Simulation summary

Compound & Space group & Method & Result & experiment \\
\hline
delafossite CrCuO2 & - & r2SCAN+U, averaged at 300 K & direction-averaged hole mass 3.33 mₑ & - \\
Mn2ThSe4 & I422 & r2SCAN, averaged at 300 K & direction-averaged hole mass 0.68 mₑ & - \\
rhombohedral AuCrSSe & R3m & r2SCAN, averaged at 300 K & direction-averaged hole mass 0.59 mₑ & - \\
tetragonal Au2CuSe4Ta & P-42m & PBE, averaged at 300 K & direction-averaged hole mass 0.56 mₑ & - \\
hexagonal ordered WSe1.5S0.5 & P-6m2 & r2SCAN+D4, averaged at 300 K & direction-averaged hole mass 1.18 mₑ & - \\
CdS & Pm-3n & r2SCAN, averaged at 300 K & direction-averaged hole mass 0.78 mₑ & CdS (P63mc): hole mass 0.8 m_e (density-of-states) \\
stannite Cu2MnSnSe4 & I-42m & r2SCAN, averaged at 300 K & direction-averaged hole mass 1.03 mₑ & - \\
monoclinic Ga2Se4Zn & C2/m & a calculation of effective masses (r2SCAN on HSE06+D3's structure, without spin-orbit coupling) & direction-averaged hole mass 0.64 mₑ; electron effective mass for density of states calculations 1.92 mₑ; m*e along the lightest axis 0.41 mₑ; heaviest principal electron mass 1.64 mₑ; interband spacing to the next-higher band at the electron band edge 0.08 eV; hole DOS mass 1.78 mₑ & - \\
rhombohedral BiLiTe2 & R-3m & r2SCAN, averaged at 300 K & direction-averaged hole mass 0.68 mₑ & - \\
tetragonal HgLi2O2 & I4/mmm & r2SCAN+rVV10, averaged at 300 K & direction-averaged hole mass 1.66 mₑ & - \\
monoclinic CaCr2Se4 & P2/m & r2SCAN, averaged at 300 K & direction-averaged hole mass 1.14 mₑ & - \\
orthorhombic AsInO4 & Cmcm & PBE, averaged at 300 K & direction-averaged hole mass 2.05 mₑ & - \\
monoclinic Br6MnTl2V & P2_1/c & r2SCAN+U+rVV10, averaged at 300 K & direction-averaged hole mass 6.22 mₑ & - \\
orthorhombic AgCuI2 & Pccm & r2SCAN, averaged at 300 K & direction-averaged hole mass 1.11 mₑ & - \\
tetragonal Li2O2Zn & P-4m2 & a calculation of effective masses (r2SCAN on HSE06's structure, without spin-orbit coupling) & direction-averaged hole mass 1.66 mₑ; electron effective mass for density of states calculations 0.49 mₑ; m*e along the lightest axis 0.50 mₑ; heaviest principal electron mass 0.51 mₑ; interband spacing to the next-higher band at the electron band edge 2.51 eV; hole DOS mass 3.39 mₑ & - \\
MoSeS & P63mc & a calculation of effective masses (r2SCAN on HSE06+D3's structure, without spin-orbit coupling) & direction-averaged hole mass 0.74 mₑ; electron effective mass for density of states calculations 1.72 mₑ; m*e along the lightest axis 0.47 mₑ; heaviest principal electron mass 0.57 mₑ; interband spacing to the next-higher band at the electron band edge 0.97 eV; hole DOS mass 0.76 mₑ & - \\